Calculated properties

- TiFe6Ge4Si2 (P6/mmm): PBEsol+DMFT max. long-lived d moment (PM state) 0.899 Bohr magnetons, maximum short-time (τ = 0) d-shell moment 1.876 Bohr magnetons, ratio of the quasiparticle effective mass to the band mass 2.200
- Mn3Co4Sn2 (P-3m1, no. 164): HSE06 hybrid DFT electronic DOS in a window of about ±0.2 eV centered on the Fermi energy 0.324 states/eV per atom, spin polarization P close to the Fermi level -37.43 %, maximum site-projected spin moment 4.158 Bohr magnetons
- Sc2Hf5ZrN8 (I4/mmm), -3% biaxial strain in the (110) plane: DFT (PBEsol) calculated energy gap 0.00 eV
- Y2ScIrIn3Sn2 (Amm2, no. 38): r2SCAN+D3(BJ) calculated energy gap 0.00 eV
- KBaHgBi (F-43m, no. 216): PET-MAD-S 1.6 (machine-learned potential) softest optical mode frequency at q = 0 (negative if unstable) 33.46 cm⁻¹
- HfWO5 (Cm): GAM (remark: doubtful) directionally averaged hole effective mass (harmonic mean) 1.535 m₀
- Na2H16SO12 (P-1, no. 2), +2.25% biaxial strain in the (001) plane, other dimensions held: r2SCAN+D3(BJ) (remark: doubtful: the cell isn't fully relaxed) calculated minimum vertical band gap 5.720 eV
- Li14MnCuO9 (P3, no. 143), +1% biaxial strain in the (0001) plane: r2SCAN meta-GGA (remark: doubtful: the run may have ended in a false, metastable or unconverged electronic or spin state) net spin moment 0.20 μB per atom